DFT results

When an O atom (bonded to 2 In and 1 Ga; 2.95 Å from the defect) at an O vacancy holding two H (charge 0; as two H on metals; the missing O was bonded to 2 In and 2 Zn; nearest metals Zn at 1.8 Å, Zn at 2.0 Å, In at 2.2 Å, Ga at 3.4 Å and Ga at 3.5 Å) in amorphous InGaZnO4 (cooled at 270 K/ps) is calculated with r2SCAN (remark: such values missed their lab check; a learned potential made the glass; includes a lasting rearrangement of the glass), the nuclear quadrupole coupling constant C_Q of ¹⁷O is 4.72 MHz and the quadrupole asymmetry parameter η is 0.26.